Computed values

BaCd$_4$Al$_{12}$Se$_9$S$_{12}$ (Cm)
functional: r2SCAN+rVV10
bulk modulus K: 34 GPa

Y$_2$OS$_2$ (Pnma)
functional: r²SCAN
bulk modulus K: 84 GPa